r2SCAN predicts that SrMgO4 (C2) has an average of the 8 shortest interatomic distances from the Mg site of 2.273 Å.